- CsSbO₃ (space group Pm3̄m): MACE-MPA-0 (machine-learned potential) bulk modulus 93 GPa
- S (space group P3221): GGA-PBE lattice parameter a 4.972 Å, c-axis lattice parameter 4.423 Å